Crystal  Space group  Functional  Result
CaCdO2  #123  DFT (r2SCAN)  total magnetic moment per atom 0.0 Bohr magnetons per atom
Li2Ni3AlO6  #5  r2SCAN+U  total magnetic moment per atom 0.0 Bohr magnetons per atom
CePtSi2  #63  DFT (r2SCAN)  E_f -1.1 eV atom⁻¹
Ba3Si2As4  #15  DD-RSH-CAM with spin-orbit coupling  calculated bandgap energy 1.4 eV
PtAu3  #123  DFT (r2SCAN)  volume per atom 17 Å³ per atom
β′-molybdenum trioxide  -  Meep, on r2SCAN with the gap of HSE06  efficiency of one zone of a flat lens at a wavelength of 633 nm 57.2 %
Fe2NiB  Pnma  DFT (r2SCAN)  maximum on-site magnetic moment 2.50 μB; saturation magnetization 1.55 T; absolute DOS spin polarization at E_F 35 %; min(E_non-FM) − E_FM 109 meV per magnetic atom
K2CdGeS4  #121  DFT (r2SCAN)  mass per unit volume 3.30 g cm⁻³; formation energy ΔE_cp relative to the most competing phases 10 meV per atom; cohesive energy E_c 3.33 eV atom⁻¹